First-principles data

- TaInSe2 in P-6m2, (11-20) surface, 10.2 Å film: DFT (PBE) (remark: doubtful: it includes the strain energy of another functional's geometry) surface energy γ 0.8 J m-2
- Fe$_5$Co$_2$Ni$_3$ in #10, (1 1 0) facet, d$_{slab}$ = 6.4 Å: DFT (PBEsol) average nearest-neighbor distance 2.378 angstrom, vertical distance between the film's topmost and bottommost nuclei 5.728 angstrom, shortest interatomic distance 2.339 angstrom
- Zr3Ta2C5 in R-3m: DFT (PBE) E$_{form}$ -0.9 eV per atom
- 2H-LaBr2 in P63/mmc, Sc substituting for La, 1 in 8: optB88-vdW (remark: doubtful: it includes the strain energy of another functional's geometry) substitutional energy 0.6 eV
- Mn$_2$V$_2$O$_7$ (manganese pyrovanadate) in #12, (0 1 0) facet, d$_{slab}$ = 12.8 Å: DFT-LDA largest atomic spin magnetic moment 4.009 Bohr magnetons
- YFe2B2 in I4/mmm, (100) surface, 7.2 Å film: vdW-DF-cx (remark: doubtful: it includes the strain energy of another functional's geometry) surface energy γ 2.8 J m-2
- rutile cobalt(II) fluoride, $\mathrm{Bi_{Co}}$, 1 in every 8 substituted: LDA+U (remark: doubtful: the moment doesn't fit the electron count, so bands are partly filled on this k-mesh) net spin magnetisation per cell 2.553 Bohr magnetons, largest atomic spin magnetic moment 2.697 Bohr magnetons
- wurtzite zinc sulfide in #186, (10$\bar{1}$0) facet, d$_{slab}$ = 10.0 Å: DFT (PBEsol) (remark: doubtful: it includes the strain energy of another functional's geometry) surface energy γ 0.5 J m-2
- MgF2 in Pa-3, (001) surface, 5.0 Å film: PBE0@PBE calculated E$_g$ 8.7 eV [observed: bulk MgF2 (P42/mnm): band gap = 12.0 eV]
- 3R-MoSSe in R3m, sheet, 3 layers: HSE06@PBE (remark: doubtful) valence band maximum below the vacuum level 4.1 eV
- MnP-type nickel monosilicide in #62, (0 0 1) facet, d$_{slab}$ = 8.4 Å: AM05 N(E) within ~0.2 eV of E$_F$ 0.471 states/eV per atom
- LaRh3B in Pm-3m: r2SCAN meta-GGA (remark: doubtful) N(E) within ~0.4 eV of E$_F$ 0.521 states/eV per atom
- RhF$_3$ (rhodium trifluoride) in #167, (11$\bar{2}$0) facet, d$_{slab}$ = 7.3 Å: DFT (PBEsol) calculated E$_g$ 0.0 eV
- hexagonal FeSe in P63/mmc, (10-10) surface, 9.9 Å film: CHGNet 0.3.0 (machine-learned potential) surface energy γ 0.3 J m-2
- ZnSiN2 in R3m, neutral Zn vacancy, 28-atom cell: DFT (PBEsol) (remark: doubtful: the moment doesn't fit the electron count, so bands are partly filled on this k-mesh) net spin magnetisation per cell 0.953 Bohr magnetons, largest atomic spin magnetic moment 0.085 Bohr magnetons
- WMo$_2$ in #69, (0 0 1) facet, d$_{slab}$ = 13.4 Å: DFT (PBEsol) work function Φ 4.6 eV
- Sr$_4$H$_7$F in #215: PBE+D3(BJ) average electron effective mass 0.56 m_e
- BiSbS3 in P21/m: DFT-LDA average electron effective mass 0.20 m_e
- SbO$_2$F in #131: DFT (PBEsol) lattice parameter a 3.958 angstrom, c-axis lattice parameter 7.626 angstrom, crystallographic density D$_x$ 4.802 g/cm^3, average nearest-neighbor distance 1.943 angstrom, avg. distance from Sb to its 6 NNs 1.955 angstrom
- Ba$_2$HfZrS$_3$O$_3$ in #65: HSE06@PBE calculated E$_g$ 2.4 eV
- ordered PdSi$_{0.5}$Ge$_{0.5}$ in #26: DFT-LDA N(E) within ~0.4 eV of E$_F$ 0.272 states/eV per atom
- PbGe in F-43m: DFT-LDA N(E) within ~0.4 eV of E$_F$ 0.107 states/eV per atom
- InAl$_2$PAs$_2$ in #44, (1 0 0) facet, d$_{slab}$ = 4.1 Å: HSE06 hybrid DFT calculated E$_g$ 2.6 eV
- Mg$_3$MnTe$_4$ in #115, $\mathrm{Mn_{i}}^{×}$, 32-atom supercell: HSE06 hybrid DFT (remark: doubtful) calculated largest energy gap near the Fermi level 1.305 eV